First-principles data

[PBEsol] Zn2Mg (Cmcm): average nearest-neighbor distance around Mg (CN = 12) = 2.941 angstrom